First-principles data

K2NiI2Br2 (Fmmm) by r²SCAN+U+rVV10 shifted to the HSE06 gap => birefringence at long wavelengths 0.222, birefringence at 589 nm 0.300